WCr2PtP in P4/mmm by SCAN → net magnetic moment μ 0.0 μB/atom
AlCo2Cu5 in C2/m, #12 by r²SCAN → net magnetic moment μ 0.4 μB/atom
KNp2Te6 in Immm, #71 by r²SCAN+SOC (remark: doubtful: the k-mesh, or the interpolation on it, may be too coarse) → net magnetic moment μ 0.7 μB/atom
MnAl3 in P42/mnm, +0.8% biaxial strain in the (001) plane by MN15-L → net magnetic moment μ 0.5 μB/atom
Pd8Mn in I4/mmm, #139, opposite spins on successive (001) layers by GGA-PBEsol → net magnetic moment μ 0.0 μB/atom
CdMnSe2 in Cm, #8, +1.6% (001) biaxial strain by LDA → net magnetic moment μ 0.0 μB/atom
Ti3WRu3Co in P4mm, #99 by TM → net magnetic moment μ 0.2 μB/atom
NaNiTl2F6 in I4/mmm, #139 by r²SCAN → net magnetic moment μ 0.1 μB/atom